Formula	Space group	Case	Theory	Result	measured
NbW<sub>3</sub>S<sub>8</sub>	No. 44	-3% biaxial strain parallel to (010)	rev-vdW-DF2	average DOS within approximately ±0.4 eV of the Fermi level 0.303 states/eV per atom; energy relative to the unstrained structure 30.73 meV atom⁻¹; average of the two in-plane principal stresses (tension taken as positive) -9.267 GPa	-
Cu<sub>2</sub>MnN<sub>2</sub>	No. 164	-	DFT (PBEsol)	lowest ω<sub>opt</sub>(Γ) (< 0 if imaginary) 47.69 1/cm	-
rock-salt AgBr	Fm-3m	-	DFT (r2SCAN)	theoretical minimum vertical band gap 3.183 eV	AgBr (phase not stated): smallest direct gap = 4.44 eV (4.2 K, exciton peak plus binding energy, optical absorption)
WReSe4	-	sheet, +2.4% biaxial strain in its plane	DFT (PBEsol)	E<sub>vac</sub> − E<sub>F</sub> 4.78 eV	-